Within ωB97X-D3(BJ), the transition state of the gas-phase abstraction Cu(P(CH3)3)(acac) + O → Cu(P(CH2)(CH3)2)(acac) + OH (triplet path; acac: acetylacetonate) is found to have a magnitude of the imaginary vibrational frequency of 1948 cm⁻¹, a length of the extra copper-oxygen bond connecting the two reaction partners of 1.89 angstrom, a Mayer bond order for the additional inter-reactant Cu-O bond of 0.75, a length of the extra carbon-oxygen bond connecting the two reaction partners of 2.42 angstrom, a Mayer bond order for the additional inter-reactant C-O bond of 0.13 and a total Hirshfeld charge of the reactant 1 fragment of 0.40 e.
the second transition state for aqueous H₂O₂ (O-O bond retained) cleaving the Hf-O bond of the HfO₂ model cluster Hf(OH)₃-OHf(OH)₃ (3 further explicit waters, etchant at 1 mol/L, a path on which the metal first binds the new group; at this point: H transfer) was studied in B3LYP-D4/C-PCM, where its magnitude of the imaginary vibrational frequency equals 436 cm⁻¹.
the transition state of the gas-phase ligand exchange ReF6 + SiH2Cl2 → ReHF5 + SiHCl2F (doublet path) was studied in ωB97X-D3(BJ), where its magnitude of the imaginary vibrational frequency equals 118 cm⁻¹, its length of the extra rhenium-silicon bond connecting the two reaction partners equals 3.07 angstrom, its Mayer bond order for the additional inter-reactant Re-Si bond equals 0.17, its total Hirshfeld charge of the reactant 1 fragment equals -0.13 e and its summed atomic spin populations Σρ_spin of the reactant 1 fragment equals 1.00.
Within ωB97X-D3(BJ), the saddle point for the gas-phase WO(OH)Cl₃ + H₂O → WO(OH)₂Cl₂ + HCl protonolysis reaction (reaction path with spin multiplicity 1) is found to have a magnitude of the imaginary vibrational frequency of 581 cm⁻¹ and a total Hirshfeld charge of the reactant 1 fragment of -0.03 e.
the fourth transition state in the aqueous cleavage of the Si-N bond of Si(NH2)2F-NHSiH3 (a cluster model of silicon nitride) by HF2⁻ with NH4⁺ (3 further explicit waters, etchant at 1 mol/L, its parts already together, associative path; at this point: H transfer) was studied in B3LYP-D4/C-PCM, where its magnitude of the imaginary vibrational frequency equals 540 cm⁻¹.
Within ωB97X-D3(BJ), the saddle point for the gas-phase Co(CH₂CHCH₂)(CO)₃ + HI → CoI(CO)₃ + CH₃CHCH₂ protonolysis reaction (reaction path with spin multiplicity 1) is found to have a magnitude of the imaginary vibrational frequency of 1029 cm⁻¹, a length of the extra cobalt-hydrogen bond connecting the two reaction partners of 1.88 angstrom, a Mayer bond order for the additional inter-reactant Co-H bond of 0.20 and a total Hirshfeld charge of the reactant 1 fragment of 0.40 e.
the activated complex through which PtF₆ and SiH₂Cl₂ exchange ligands in the gas phase to form PtClF₅ and SiH₂ClF (triplet pathway, step 2 of 2) was studied in ωB97X-D3(BJ), where its magnitude of the imaginary vibrational frequency equals 122 cm⁻¹, its total Hirshfeld charge of the reactant 1 fragment equals -0.24 e and its summed atomic spin populations Σρ_spin of the reactant 1 fragment equals 1.06.
the transition state for protolytic elimination of CH₄ from Ga(CH₃)₃ + (CH₃)₃CNH₂ to form Ga((CH₃)₃CNH)(CH₃)₂ in the gas phase (reaction path with spin multiplicity 1) was studied in ωB97X-D3(BJ), where its magnitude of the imaginary vibrational frequency equals 1586 cm⁻¹, its length of the extra gallium-hydrogen bond connecting the two reaction partners equals 1.87 angstrom, its Mayer bond order for the additional inter-reactant Ga-H bond equals 0.15 and its total Hirshfeld charge of the reactant 1 fragment equals -0.02 e.
the saddle point for the gas-phase Ta(CH₃O)I₄ + CH₃OH → Ta(CH₃O)₂I₃ + HI protonolysis reaction (reaction path with spin multiplicity 1) was studied in ωB97X-D3(BJ), where its magnitude of the imaginary vibrational frequency equals 648 cm⁻¹ and its total Hirshfeld charge of the reactant 1 fragment equals 0.01 e.
the activated complex through which TaF₅ and GeH₄ exchange ligands in the gas phase to form TaHF₄ and GeH₃F (reaction path with spin multiplicity 1) was studied in ωB97X-D3(BJ), where its magnitude of the imaginary vibrational frequency equals 238 cm⁻¹, its length of the extra tantalum-germanium bond connecting the two reaction partners equals 3.18 angstrom, its Mayer bond order for the additional inter-reactant Ta-Ge bond equals 0.16 and its total Hirshfeld charge of the reactant 1 fragment equals -0.15 e.
Within ωB97X-D3(BJ), the activated complex through which Al(CH₃)₂Cl and SnCl₄ exchange ligands in the gas phase to form Al(CH₃)Cl₂ and Sn(CH₃)Cl₃ (reaction path with spin multiplicity 1) is found to have a magnitude of the imaginary vibrational frequency of 110 cm⁻¹, a length of the extra chlorine-tin bond connecting the two reaction partners of 2.61 angstrom, a Mayer bond order for the additional inter-reactant Cl-Sn bond of 0.47 and a total Hirshfeld charge of the reactant 1 fragment of 0.10 e.
the abstraction TS for Ga(C₂H₅)₃(g) + CH₃(g) → Ga(CH₃CH)(C₂H₅)₂(g) + CH₄(g) (doublet PES) was studied in ωB97X-D3(BJ), where its magnitude of the imaginary vibrational frequency equals 1564 cm⁻¹, its total Hirshfeld charge of the reactant 1 fragment equals 0.02 e and its summed atomic spin populations Σρ_spin of the reactant 1 fragment equals 0.45.
the transition state of the gas-phase abstraction Ir(acac)(CO)2 + O → Ir(CH3C(O)CHC(CH2)O)(CO)2 + OH (triplet path, step 2 of 2; acac: acetylacetonate) was studied in ωB97X-D3(BJ), where its magnitude of the imaginary vibrational frequency equals 1638 cm⁻¹, its total Hirshfeld charge of the reactant 1 fragment equals 0.12 e and its summed atomic spin populations Σρ_spin of the reactant 1 fragment equals 0.52.
Within ωB97X-D3(BJ), the transition state of the gas-phase oxidative addition TaHCp2 + Si2H6 → TaH(SiH3)2Cp2 (singlet path) (remark: spin-contaminated) is found to have a magnitude of the imaginary vibrational frequency of 117 cm⁻¹, a total Hirshfeld charge of the reactant 1 fragment of 0.07 e and a magnitude of the net spin population on the first reactant's atoms of 0.05.
the TS2 structure for aqueous-phase Y–O scission of YF₂(H₂O)-OY(OH)₂(H₂O) (a molecular model of Y₂O₃) by the HF₂⁻ anion (3 further explicit waters, etchant at 1 mol/L, a path on which the metal first binds the new group; at this point: Y-F forms) was studied in B3LYP-D4/C-PCM, where its magnitude of the imaginary vibrational frequency equals 89 cm⁻¹.
Within ωB97X-D3(BJ), the saddle point for the gas-phase SiBr₂(NH₂)₂ + NH₃ → SiBr(NH₂)₃ + HBr protonolysis reaction (reaction path with spin multiplicity 1) is found to have a magnitude of the imaginary vibrational frequency of 151 cm⁻¹ and a total Hirshfeld charge of the reactant 1 fragment of -0.14 e.
Within ωB97X-D3(BJ), the transition state of the gas-phase abstraction Ru(CH2CHCH2)2(cod) + H → Ru(cyclo[CH2CH2CHCHCH2CHCHCH])(CH2CHCH2)2 + H2 (doublet path; cod: 1,5-cyclooctadiene) is found to have a magnitude of the imaginary vibrational frequency of 1330 cm⁻¹, a total Hirshfeld charge of the reactant 1 fragment of 0.05 e and a summed atomic spin populations Σρ_spin of the reactant 1 fragment of 0.52.
Within ωB97X-D3(BJ), the activated complex through which CoCl₂ and SiH₂I₂ exchange ligands in the gas phase to form CoClI and SiH₂ClI (2S+1 = 4) is found to have a magnitude of the imaginary vibrational frequency of 189 cm⁻¹, a length of the extra cobalt-iodine bond connecting the two reaction partners of 2.72 angstrom, a Mayer bond order for the additional inter-reactant Co-I bond of 0.46, a total Hirshfeld charge of the reactant 1 fragment of -0.16 e and a summed atomic spin populations Σρ_spin of the reactant 1 fragment of 2.83.
Within ωB97X-D3(BJ), the transition state of the gas-phase silylation W((CH3)3CN)2(N(CH3)2)2 + SiH4 → W((CH3)3CN)2(N(CH3)2)(SiH3) + HN(CH3)2 (reaction path with spin multiplicity 1) is found to have a magnitude of the imaginary vibrational frequency of 554 cm⁻¹ and a total Hirshfeld charge of the reactant 1 fragment of 0.39 e.
the activated complex through which PtCl₂(CO)₂ and Ga(CH₃)₃ exchange ligands in the gas phase to form Pt(CH₃)Cl(CO)₂ and Ga(CH₃)₂Cl (reaction path with spin multiplicity 1) was studied in ωB97X-D3(BJ), where its magnitude of the imaginary vibrational frequency equals 158 cm⁻¹ and its total Hirshfeld charge of the reactant 1 fragment equals 0.16 e.
the transition state of the gas-phase protolysis Mo((CH3)3CN)2(N(CH3)2)2 + H2O2 → Mo((CH3)3CN)2(N(CH3)2)(OOH) + HN(CH3)2 (reaction path with spin multiplicity 1) was studied in ωB97X-D3(BJ), where its magnitude of the imaginary vibrational frequency equals 787 cm⁻¹ and its total Hirshfeld charge of the reactant 1 fragment equals 0.16 e.
Within ωB97X-D3(BJ), the transition state of the gas-phase protolysis Pt(CH3)2Cp(OH) + H2O → Pt(CH3)Cp(OH)2 + CH4 (singlet path) is found to have a magnitude of the imaginary vibrational frequency of 1053 cm⁻¹, a length of the extra platinum-hydrogen bond connecting the two reaction partners of 1.84 angstrom, a Mayer bond order for the additional inter-reactant Pt-H bond of 0.15 and a total Hirshfeld charge of the reactant 1 fragment of 0.16 e.
Within ωB97X-D3(BJ), the transition state of the gas-phase abstraction Ru(cymene)(tmm) + CH3 → Ru(cyclo[C(CH(CH3)2)CHCHC(CH2)CHCH])(tmm) + CH4 (doublet path; cymene: p-cymene, tmm: trimethylenemethane) is found to have a magnitude of the imaginary vibrational frequency of 1801 cm⁻¹, a total Hirshfeld charge of the reactant 1 fragment of 0.00 e and a summed atomic spin populations Σρ_spin of the reactant 1 fragment of 0.49.